Calculated properties

We ran r2SCAN meta-GGA on Hf3Zr3Mo4N6S8Br4F2 [P1, triclinic] and found that its net magnetic moment is 0.00 μB/atom.